Computed values

According to r2SCAN+U, triclinic CoVO3 (P-1) has a calculated Eg^dir of 1.36 eV.

At the r2SCAN+U level, Cs4BiCu6SbF22 (Pm) shows a calculated density of 4.85 g/cm3 and a decomposition energy (negative if stable) of 26 meV atom⁻¹.